compound & space group & system & theory & result \\
\hline
Ga6Pt4Zr & P-6m2, hexagonal & - & DFT (r2SCAN) & shear modulus μ 32 GPa; Young's modulus E 91 GPa \\
AlHg2AgSe4 & I-4, tetragonal & - & r2SCAN+rVV10 & bulk modulus 57 GPa \\
ordered Sn0.25Ge0.75O2 & Immm, orthorhombic & substitutional Pb impurity at the Sn site (PbSn) & r2SCAN, against HSE06's band edges & E_C − E_D 3.11 eV; depth of the defect's deepest level from the nearer band edge 0.17 eV \\
Zn2BaAs2 (10-11) surface & P-3m1, trigonal & - & DFT (r2SCAN) & surface energy per unit area 0.3 J m-2 \\